Computed values

1. CaLaY2Bi4 (P2/m, #10): r²SCAN+rVV10 density of states at the Fermi level 0.38 per eV per atom
2. Ni5ZnTe (P4/mmm): DFT (r2SCAN) density of states at the Fermi level 0.38 per eV per atom
3. MnPd12Sb3 (P4/mmm, #123): DFT (r2SCAN) density of states at the Fermi level 0.28 per eV per atom
4. Ba2Cu7Al12 (P-6, #174): DFT (r2SCAN) density of states at the Fermi level 0.33 per eV per atom
5. Y6NiIr5 (Cmmm, #65): DFT (r2SCAN) density of states at the Fermi level 0.37 per eV per atom
6. Ce4GePo3 (I4/mmm, #139): r²SCAN+rVV10 density of states at the Fermi level 0.71 per eV per atom
7. ScNiSb (P6_3/mmc, #194): DFT (r2SCAN) density of states at the Fermi level 0.54 per eV per atom
8. TaRu2Au (P4/mmm): DFT (r2SCAN) density of states at the Fermi level 0.51 per eV per atom
9. Pd4Au3Ga (I4/mmm, #139): DFT (r2SCAN) density of states at the Fermi level 0.16 per eV per atom
10. CrPd2Pt (P4/mmm, #123): DFT (r2SCAN) density of states at the Fermi level 1.22 per eV per atom
11. La6Rh2In (C2/m, #12): DFT (r2SCAN) density of states at the Fermi level 0.79 per eV per atom
12. CrNiIr2 (Pmmm): DFT (r2SCAN) density of states at the Fermi level 1.08 per eV per atom
13. Sr2SeBr2F (Ibam, #72): r²SCAN+rVV10 density of states at the Fermi level 0.17 per eV per atom
14. Bi3Te (Pmm2, #25): r²SCAN+rVV10 density of states at the Fermi level 0.73 per eV per atom
15. HfTiCoNi (F-43m, #216): DFT (r2SCAN) density of states at the Fermi level 0.76 per eV per atom
16. AgScSbS4 (Imma, #74): DFT (r2SCAN) density of states at the Fermi level 0.30 per eV per atom
17. BaAg9In2 (R-3m, #166): DFT (r2SCAN) density of states at the Fermi level 0.35 per eV per atom
18. Ti5Al2Sn (I4/mcm, #140): DFT (r2SCAN) density of states at the Fermi level 0.77 per eV per atom
19. La2PtCu (Amm2): DFT (r2SCAN) density of states at the Fermi level 0.95 per eV per atom
20. Sc4SiSe2 (Cmcm, #63): DFT (r2SCAN) density of states at the Fermi level 0.63 per eV per atom
21. DyPdGe (Pmmn, #59): DFT (r2SCAN) density of states at the Fermi level 0.31 per eV per atom
22. FePt2Cu (Pmmm, #47): DFT (r2SCAN) density of states at the Fermi level 0.46 per eV per atom
23. YFe2B2 (P-1, #2): DFT (r2SCAN) density of states at the Fermi level 0.49 per eV per atom
24. Ti2Nb2Mo3 (C2/m, #12): DFT (r2SCAN) density of states at the Fermi level 0.96 per eV per atom
25. Sb3Te2S2 (C2/m, #12): r²SCAN+rVV10 density of states at the Fermi level 0.24 per eV per atom
26. Ti2VW (F-43m): DFT (r2SCAN) density of states at the Fermi level 1.20 per eV per atom
27. Rb7RhO6 (Ibam, #72): DFT (r2SCAN) density of states at the Fermi level 0.60 per eV per atom
28. Cu2HfGa (Fm-3m, #225): DFT (r2SCAN) density of states at the Fermi level 0.27 per eV per atom
29. Zr6GaC4 (Cmcm, #63): DFT (r2SCAN) density of states at the Fermi level 0.31 per eV per atom
30. CaMgGa4 (Immm, #71): DFT (r2SCAN) density of states at the Fermi level 0.28 per eV per atom
31. V2Fe5SiB2 (P4/mbm, #127): DFT (r2SCAN) density of states at the Fermi level 0.28 per eV per atom
32. V2MoSn (P4/mmm, #123): DFT (r2SCAN) density of states at the Fermi level 0.59 per eV per atom